{"formula": "LiInI", "sg": "P-1", "xc": "DFT-r2SCAN", "net magnetization [Bohr magnetons per atom]": 0.00}